First-principles data

Y4Rh2IrCu [P4/mmm]; r²SCAN; ε1 at 633 nm -4.9; imaginary dielectric function ε2(633 nm) 9.3
CuAu-ordered copper aluminum diselenide; r²SCAN+rVV10 shifted to the HSE06 gap; refractive index for 589 nm light polarised normal to the c axis 2.71; refractive index n in the crystallographic c direction at λ = 589 nm 2.62; vs experimental value: CuAlSe2 (I-42d): refractive index = 2.4851 (at 2000 nm, in the basal plane), refractive index = 2.4533 (at 5000 nm, along c)
Bi₃CoO₆ [Cmc2₁]; r²SCAN+U; average Bi Bader charge 1.95 e; average Co Bader charge 1.56 e; average O Bader charge -1.24 e
Mo₂RuAl [Immm]; r²SCAN; average interband contribution to Im(ε) in the 800–2500 nm range 22